Simulation summary

[harmonic transition-state theory on optB88-vdW//rev-vdW-DF2] CH3OH* → CH3* + OH* elementary step on ruthenium (10-15) with 1.8 acac ligands per square nanometre, 1.69 nm² cell, acac: acetylacetonate (remark: the same calculation in rev-vdW-DF2 missed its lab check on clean surfaces' barriers; the barrier may be too high, as the path starts above the reactants' lowest state): 200 °C forward rate constant, log10(k/s⁻¹) = -6.0, 300 °C forward rate constant, log10(k/s⁻¹) = -2.7, 400 °C forward rate constant, log10(k/s⁻¹) = -0.4, log10 of the site-normalized backward rate constant in s⁻¹ at unit coverages, 300 °C = -12.6, decadic logarithm of the reactive sticking coefficient at 300 °C in the absence of blocking by the layer = -7.3
[r2SCAN] zinc atom in place of aluminum at the Σ5 [001](310) symmetric tilt grain boundary in L12 Al3Sc, substituting for Al 1.9 Å from the boundary plane, one solute atom per 1.06 nm² (remark: not checked against measurements): energy of the segregated solute minus that of the solute on a substitutional site in bulk Al3Sc = -0.21 eV
[PBEsol] monoclinic (P21/c) ZrO2 with uncompensated vacancies on 1.56% of the O sites, clamped to the polar phase's (111) plane at 0% biaxial strain, in its own lowest orientation, Zr32O63 cell (remark: not checked against measurements; the monoclinic phase is strongly distorted): ΔE relative to the polar Pca2_1 film = 41.1 meV per formula unit
[r2SCAN with a full core hole] amorphous Ga-Zn-O with Ga:Zn = 1:1, O atom (of a hydroxyl; neighbours Ga at 1.87 Å (which has 4 O), Zn at 2.00 Å (4 O); H at 0.966 Å; 0.97 Å from the defect) at interstitial H (charge +1; as a hydroxyl; nearest metals Ga at 2.4 Å, Zn at 2.6 Å, Ga at 3.2 Å, Zn at 3.4 Å and Zn at 3.6 Å), 1 eV broadening, energy scale calibrated to ZnO's measured peak (remark: such values missed their lab check; a learned potential made the glass; includes a lasting rearrangement of the glass): oxygen K-edge XAS onset (0.25 Mb cross-section threshold) = 533.72 eV, center of gravity of the O K-edge absorption from 528 to 548 eV = 539.18 eV, X-ray energy at which the O K-edge absorption has its only peak = 536.0 eV
[PBEsol at r2SCAN's lattice] θ-Al2O3 in C2/m, Si on Al's site next to a vacancy of O, charge -1, at a 3-fold site of O, C1 symmetry: average Si–O bond length over 2 bonds to the defect Si = 1.748 Å
[harmonic transition-state theory on rev-vdW-DF2] SiH2N(CH3)2–H bond-breaking step SiH3N(CH3)2* → SiH2N(CH3)2* + H* on Si-terminated NiSi2(111) with 7.8 CO nm⁻² preadsorbed, 1.15 nm² cell (remark: this method missed its lab check on clean surfaces' barriers; the layer has a lower arrangement that the search missed; the layer is metastable; any barrier to entering the layer is left out; may be too fast, as any rise to the separated fragments isn't counted): decadic logarithm of the reactive sticking coefficient at 300 °C in the absence of blocking by the layer = -6.4
[RPBE at r2SCAN's lattice] wurtzite GaN, Sn replacing Ga neighboring a N interstitial (Sn(Ga)–N(i)), charge 0, C1 but nearly Cs symmetry, local vibrational mode: the highest of 4: harmonic vibrational frequency = 956 cm⁻¹
[DD-PBE0 on HSE06 geometries] hexagonal La2O3, Zr replacing La neighboring the O vacancy (Zr(La)–V(O)), charge 0, spin 1/2, on the O site with 4 La at a mean 2.39 Å, about Cs symmetry, nucleus: La with 6 O at 2.34 to 2.78 Å, 3.76 Å from the atom with the most spin (remark: this charge is never the stable one): local spin population from Voronoi analysis = 0.098 electrons
[HSE06] an O vacancy with added H near the interface of amorphous Al2O3 on amorphous SiO2, 1.2 Å into the amorphous Al2O3 from interface 2 (remark: one site in one model; a metastable level; the passivant doesn't stay bonded at the defect; includes a wider rearrangement of the stack; this method missed its lab check): +2/+1 trap level above the valence band edge of amorphous Al2O3 = 1.55 eV
[RPBE ΔSCF on r2SCAN+rVV10 geometries] clean Co(0001), C atom (in C6H18N3Ti; bonded to 3 H and N; one of 6 alike) of the adsorbed product of the step Ti(NMe2)4 → Ti(NMe2)3* + NMe2*, coverage 1.19 per nm² (remark: not checked against measurements; the product may have lower forms; the hole is probably overscreened in this small cell; a charge-transfer final state, so the main line may lie higher): core-level C 1s binding-energy shift (relative to C bonded to 3 H and N in gaseous Ti(NMe2)4, a mean over 8 such atoms, after adding the adsorbate-free surface's work function) = 0.04 eV
[LAK on r2SCAN geometries] amorphous In-Ga-O with In:Ga = 2:1, O atom (bonded to 3 In and 1 Ga; 3.09 Å from the defect) (the lower in coupling of 2 such) at an O vacancy holding one H (charge +1; as H on metal; the missing O was bonded to 2 In and 1 Ga; nearest metals Ga at 1.9 Å, In at 2.1 Å, In at 2.7 Å, In at 3.3 Å and In at 3.5 Å) (remark: such values missed their lab check; a learned potential made the glass): oxygen-17 quadrupolar coupling C_Q = 2.13 MHz
[PBEsol ΔSCF on HSE06 geometries] orthorhombic Hf0.5Zr0.5O2(100) on amorphous SiO2, Zr atom (bonded to 6 O at 2.07 to 2.28 Å; 2.2 Å from the defect's centre; 4.0 Å into the orthorhombic Hf0.5Zr0.5O2 from the interface) at an O vacancy (charge +1; spin moment 1 μB; 4.5 Å into the orthorhombic Hf0.5Zr0.5O2 from the interface) in a stack (remark: atoms' shifts narrowly missed their lab check; one small model of the interface; the alloy is an ordered stand-in): ΔEIS(Zr 3d) relative to the mean line in defect-free o-Hf0.5Zr0.5O2 = 0.10 eV